Within r2SCAN, tetragonal SrMgFe2 in I4/mmm is found to have a magnetic moment of 0.00 μB per atom. Within r2SCAN, monoclinic CaLa2IrO6 in P21/m (remark: the magnetic order is undecided) is found to have a magnetic moment of 0.10 μB per atom. Within r2SCAN, Pt2GaB2 in P-3m1 is found to have a magnetic moment of 0.00 μB per atom. Ba2NiZn2P3 in P63/mmc was studied in r2SCAN (remark: the magnetic order is undecided), where its magnetic moment equals 0.04 μB per atom. Within r²SCAN+U, tetragonal CuCoO2 in P42/mmc is found to have a magnetic moment of 0.00 μB per atom. Within r²SCAN+rVV10, Ge3As2Se3 in P2 is found to have a magnetic moment of 0.00 μB per atom. Within r²SCAN+rVV10, monoclinic Rh2GeS5 in P2/m is found to have a magnetic moment of 0.00 μB per atom. Within r2SCAN, cubic LuRu2Sn in Fm-3m is found to have a magnetic moment of 0.00 μB per atom. Within r²SCAN+rVV10, trigonal ScBi3As4 in P3m1 is found to have a magnetic moment of 0.00 μB per atom. SrBiCdFeO6 in R3 was studied in r²SCAN+U, where its magnetic moment equals 0.00 μB per atom. Within r²SCAN+rVV10, LiYZrON2 in Imm2 is found to have a magnetic moment of 0.00 μB per atom. Within r2SCAN, CrB-type VB in Cmcm is found to have a magnetic moment of 0.00 μB per atom.